Computed values

DFT-PBE predicts that FeCo2Se4 (C2/m) has a ΔEf of -0.27 eV/atom.
AM05 gives potassium lanthanum niobium oxide (KLaNb2O6) (P4/mmm) a ΔEf of -2.81 eV/atom.